Computed values

Task: estimate the DFT-LDA result for orthorhombic selenium tetrachloride (SeCl4) in P212121.
Answer: hole effective mass (harmonic mean over directions) 2.129 m_e

Q: What does revPBE+D3(BJ) give for rhombohedral lanthanum lutetium oxide (LaLuO3) in R-3c (pressure: 4 GPa)?
A: The me* is 0.61 m_e.

Task: estimate the DFT-LDA result for rhombohedral CdCuO2 in R3m.
Answer: V/N 13.1 Å3/atom

Q: What does optB88-vdW give for La-123 (La-123) (remark: doubtful: it includes the strain energy of another functional's geometry)?
A: The E_form is -2.09 eV/atom.

Q: What does DFT (PBE) give for rhombohedral MnAl2TiO6 in R3?
A: The max. atomic spin moment ms is 4.717 μB.

Task: estimate the DFT (PBE) result for tetragonal Ti2Ru3RhAl2 in P4/mmm (+1% biaxial strain parallel to (001)).
Answer: theoretical bandgap energy 0.00 eV

Task: estimate the HSE06 hybrid DFT result for tetragonal BaTiO3 in P4mm (+2% uniaxial strain along [100]).
Answer: theoretical lowest direct band-gap energy E_dir 3.664 eV
In experiments on unstrained BaTiO3 (tetragonal, P4mm), the smallest direct gap is 3.05 eV (single crystal, 298 K, from k^2 extrapolation, optical absorption edge).

Task: estimate the DFT (PBE) result for tetragonal Ni5Zn4Ga in P4/m ([001] axis strained uniaxially by -2.4%).
Answer: mean density of states in a window of roughly ±0.2 eV centred on EF 0.465 states/eV per atom, E_strained − E_unstrained 2.002 meV/atom and axial stress under uniaxial loading (tensile positive) -2.491 GPa

Task: estimate the rVV10 result for hexagonal MoSeTe in P-6m2 (applied [11-20]–[0001] shear of +1.5%).
Answer: lowest zone-centre optic mode frequency (negative when imaginary) 22.89 1/cm

Task: estimate the DFT (PBEsol) result for hexagonal TiTaC2 in P63mc.
Answer: mean density of states in a window of roughly ±0.2 eV centred on EF 0.442 states/eV per atom

Q: What does DFT-LDA give for hexagonal boron nitride (BN) in P-6m2?
A: The bulk modulus B0 is 143 GPa.
Experiment gives BN (cubic, F-43m) a bulk modulus of 400 GPa.

Task: estimate the DFT (PBEsol) result for tetragonal InGaN2 in P-4m2 (-1% biaxial strain parallel to (001)).
Answer: lowest zone-centre optic mode frequency (negative when imaginary) 143.7 1/cm